Within r²SCAN, the (021) surface of HfTi2O (Cmmm) (ending in Ti over HfO) is found to have a direction-averaged surface stress (tensile positive) of 1.9 N/m. Al_Zn in ordered Cd0.25Zn0.75Se (P-43m) was studied in DD-RSH-CAM, where its (+1/0) thermodynamic transition level above the valence band edge equals 2.68 eV and its (+1/0) thermodynamic transition level below the conduction band edge equals 0.02 eV. Within r²SCAN, the (10-10) surface of Zr5CoSb3 (P63/mcm) (ending in Sb over Zr) is found to have a work function Φ of 4.17 eV. PdPtS4 (C2/m) was studied in r2SCAN+rVV10, where its shortest Pt–S bond length equals 2.38 Å and its shortest Pd–S bond length equals 2.39 Å.